First-principles data

Gadolinium replacing silicon in 4H-SiC (substitutional site 2a, coordination number 4 with C ligands, mean bond length at the site 1.88 Å) was studied in DFT-HSE06 (remark: not checked against measurements), where its highest stable charge equals 1 e and its lowest stable charge equals -1 e.
Within r2SCAN with HSE06 band edges, an interstitial arsenic atom in cubic diamond (C) (remark: a lower state may be missing; a further charge may be stable) is found to have a highest stable charge of 1 e and a lowest stable charge of 0.00 e.
Within DFT-HSE06, an interstitial boron atom in rutile GeO2 (remark: a lower state may be missing; this method missed its lab check) is found to have a highest stable charge of 3 e and a lowest stable charge of 0.00 e.
Within DD-RSH-CAM, phosphorus replacing zirconium in tetragonal ZrO2 (remark: this method missed its lab check) is found to have a highest stable charge of 1 e and a lowest stable charge of -1 e.
Chlorine replacing selenium in 2H-WSe2 [P63/mmc] was studied in DFT-HSE06 (remark: a further charge may be stable; this method missed its lab check), where its highest stable charge equals 1 e and its lowest stable charge equals 0.00 e.
Mg on In's site in wurtzite InN [P63mc] was studied in DFT-HSE06 (remark: this method missed its lab check), where its highest stable charge equals 0.00 e and its lowest stable charge equals -1 e.
Within DD-RSH-CAM, an interstitial tungsten atom in CuAu-ordered Ga0.5Al0.5As [P-4m2] (alloy with ordered site occupancies) (remark: a lower state may be missing; a charge may not be stable; this method missed its lab check) is found to have a highest stable charge of 3 e.
Fluorine replacing tellurium in rhombohedral Bi2Te3 [R-3m] (substitutional site 3a, coordination number 6 with Bi ligands, mean bond length at the site 3.27 Å) was studied in DD-RSH-CAM (remark: a charge may not be stable; a further charge may be stable; this method missed its lab check), where its highest stable charge equals 1 e and its lowest stable charge equals -1 e.
Within DD-RSH-CAM, interstitial Ru in ZnTe [F-43m] (remark: a lower state may be missing; a charge may not be stable; a further charge may be stable; this method missed its lab check) is found to have a highest stable charge of 2 e and a lowest stable charge of -2 e.
C on Al's site in α-AlF3 [R-3c] was studied in DD-RSH-CAM (remark: this method missed its lab check), where its highest stable charge equals 1 e and its lowest stable charge equals -3 e.
Lanthanum replacing aluminum in ordered Sc0.125Al0.875N [Cm] (ordered alloy, Wyckoff position 2a, coordinated by 4 N at an average distance of 1.91 Å) was studied in DFT-HSE06, where its highest stable charge equals 1 e.
Hafnium replacing yttrium in YAl3N4 [Cm] (alloy with ordered site occupancies) was studied in DD-RSH-CAM (remark: a further charge may be stable; this method missed its lab check), where its highest stable charge equals 1 e and its lowest stable charge equals 0.00 e.
Within DFT-HSE06, manganese replacing aluminum in B3 AlSb (remark: this method missed its lab check) is found to have a highest stable charge of 0.00 e and a lowest stable charge of -1 e.
Within r2SCAN with HSE06 band edges, interstitial O in wurtzite GaN [P63mc] (remark: a lower state may be missing; a further charge may be stable) is found to have a highest stable charge of 1 e and a lowest stable charge of -2 e.
Cadmium replacing hafnium in monoclinic HfO2 [P21/c] was studied in DD-RSH-CAM (remark: a further charge may be stable), where its highest stable charge equals 2 e and its lowest stable charge equals -2 e.
Within DFT-HSE06, bismuth replacing indium in bixbyite In2O3 [Ia-3] (at the 24d position, 6 × O at ⟨d⟩ = 2.19 Å) (remark: a further charge may be stable) is found to have a highest stable charge of 2 e and a lowest stable charge of 0.00 e.
Mg on Ge's site in diamond-cubic Ge [Fd-3m] was studied in r2SCAN with HSE06 band edges (remark: a further charge may be stable; this method missed its lab check), where its highest stable charge equals 0.00 e and its lowest stable charge equals -2 e.
Cr on Ga's site in zinc-blende GaSb [F-43m] was studied in DD-RSH-CAM (remark: this method missed its lab check), where its highest stable charge equals 0.00 e.
Within DFT-HSE06, interstitial N in zinc-blende CdS [F-43m] (remark: a lower state may be missing; this method missed its lab check) is found to have a highest stable charge of 1 e and a lowest stable charge of 0.00 e.
Bromine replacing arsenic in zinc-blende GaAs [F-43m] was studied in DFT-HSE06 (remark: a further charge may be stable), where its highest stable charge equals 2 e and its lowest stable charge equals 0.00 e.
Within DD-RSH-CAM, chlorine replacing selenium in 3R-InSe (substitutional site 3a, coordination number 3 with In ligands, mean bond length at the site 2.65 Å) (remark: a charge may not be stable; a further charge may be stable; this method missed its lab check) is found to have a highest stable charge of 1 e and a lowest stable charge of -1 e.
Within DD-RSH-CAM, Si on Y's site in YAG (Y3Al5O12) [Ia-3d] (remark: this method missed its lab check) is found to have a highest stable charge of 1 e and a lowest stable charge of -1 e.
Within DFT-HSE06, Ir on Al's site in wurtzite AlN [P63mc] is found to have a highest stable charge of 2 e.
Within DFT-HSE06, interstitial Ti in α-Ga2O3 [R-3c] (remark: a lower state may be missing; the guest may have taken a host atom's site; a further charge may be stable; this method missed its lab check) is found to have a highest stable charge of 4 e.